When indium gallium phosphide (InGaP2) (#29) (2 + 2 superlattice) is calculated with MACE-MPA-0 (machine-learned potential), the atomic volume is 23.7 Å³/atom.

We ran PET-OMat-S+D3(BJ) (machine-learned potential) on hafnium zirconium sulfide (HfZrS4) (#164) (4 + 4 superlattice) and found that its atomic volume is 21.7 Å³/atom.

We ran PBEsol on HgSiN2 (P3m1) and found that its mass density is 8.669 g/cm3, its average nearest-neighbor distance is 1.851 angstrom, its lattice parameter along the a axis is 3.100 angstrom, its unit-cell parameter c is 5.907 angstrom and its nearest-neighbor distance averaged over Si atoms is 1.634 angstrom.

When potassium lithium niobium oxide (KLiNb2O6) (#146) is calculated with SevenNet-l3i5 (machine-learned potential), the formation energy per atom is -2.42 eV atom⁻¹.